First-principles data

crystal	space group	system	measured	method	remark	E_f [eV atom⁻¹]
Hf6FeSb2	P-62m	-	-	DFT-PBE	-	-0.44
ordered W0.5Mo0.5S2	No. 8	two-dimensional structure, 1 layer thick	-	DFT-PBE	doubtful: it includes the strain energy of another functional's geometry	-0.89
GeSn2N4	P21/m	-	-	DFT-PBEsol	doubtful	0.13
CoNiSi4	No. 123	-	-	DFT (LDA)	doubtful: it includes the strain energy of another functional's geometry	-0.56
ordered ZrSeTe0.75S0.25	-	two-dimensional structure	-	DFT-PBE	-	-1.24
YScAlN3	No. 12	-	-	DFT-PBE	-	-1.43
Ni4BiAs3P4	No. 1	-	-	DFT (r2SCAN)	doubtful: it includes the strain energy of another functional's geometry	-0.22
ScBr2Cl	No. 6	-	-	DFT-PBEsol	-	-1.93
CaPd2As2	No. 139	-	-	PET-MAD-S 1.6 (machine-learned potential)	-	-0.79
ZrTiSi2	P21/m	-	-	DFT-PBE	-	-0.83
AlCu	No. 187	-	AlCu (C2/m): formation enthalpy = -9.8 kcal/mol (298 K)	DFT (LDA)	doubtful: it includes the strain energy of another functional's geometry	-0.13
MnZnPCl	No. 160	-	-	MACE-MPA-0+D3(BJ) (machine-learned potential)	not the ground state	-0.40
ordered Hf0.25Zr0.75NbN2	No. 187	-	-	DFT-PBE	doubtful: it includes the strain energy of another functional's geometry	-1.40
Ba6N2BiAs	No. 225	-	-	DFT-PBEsol	-	-0.83
monoclinic InSe	-	two-dimensional structure, 1 layer thick	-	PBE+D3(BJ)	-	-0.32
HfSnO4	No. 65	-	-	MACE-MPA-0 (machine-learned potential)	-	-2.75
Mg5HgSTe5	Cm	-	-	DFT-PBEsol	-	-0.78
ordered In0.5Ga0.5Se	No. 125	-	-	DFT (LDA)	doubtful: it includes the strain energy of another functional's geometry	-0.38
ordered CdS0.4Se0.4Te0.2	No. 119	-	-	r2SCAN+rVV10	doubtful: it includes the strain energy of another functional's geometry	-0.70
PbGe5	No. 4	-	-	DFT-PBEsol	-	0.18
Sr2Mg3InAg2	No. 107	-	-	DFT-PBEsol	-	-0.14
Fe4MnPdPt2Ni8	No. 42	-	-	DFT-PBEsol	-	-0.07
rocksalt SrTe	-	-	-	vdW-DF	doubtful: it includes the strain energy of another functional's geometry	-1.94
ordered HgSe0.375S0.125Te0.5	No. 156	-	-	DFT-PBE	doubtful: it includes the strain energy of another functional's geometry	-0.17
W2MoSi6	No. 21	-	-	r2SCAN+rVV10	doubtful: it includes the strain energy of another functional's geometry	-0.33
BaSr4Ta2Nb2O15	P3m1	-	-	DFT (r2SCAN)	-	-3.27
SrAg2Si2	I4/mmm	-	-	vdW-DF-C09	doubtful: it includes the strain energy of another functional's geometry	-0.38
ordered GaTe0.25Se0.75	No. 10	two-dimensional structure, 1 layer thick	-	DFT (r2SCAN)	doubtful: it includes the strain energy of another functional's geometry	-0.60
Co3Ni	P4/mmm	-	-	DFT-PBEsol	-	0.01
Hg2PBr	R3m	-	-	DFT-PBE	-	-0.13
HfSn3Ge2Si2O16	No. 1	-	-	DFT-PBEsol	-	-2.06
Al2TaNbO8	Cm	-	-	DFT (LDA)	-	-3.32